First-principles data

Crystal	System	Method	Remark	Highest filled level relative to the wurtzite film's (aligned at the anions) [eV]	Lowest empty level relative to the wurtzite film's (aligned at the anions) [eV]
layered hexagonal (held flat) AlN with Zn on 16.7% of the cation sites and Ti on 16.7% of the cation sites	clamped to the wurtzite phase's (0001) plane at +1% biaxial strain, one quasi-random Al32Zn8Ti8N48 cell	HSE06 on r2SCAN+rVV10 geometries	not checked against measurements	0.80	-0.36
Ca-Si co-doped h-BN-like GaN (8.33% Ca, 8.33% Si of cation sites), constrained to be planar	in-plane lattice fixed to that of wurtzite (0001) at 0% biaxial strain, one Ga40Ca4Si4N48 special quasirandom structure	HSE06 on r2SCAN+rVV10 geometries	not checked against measurements	0.16	0.10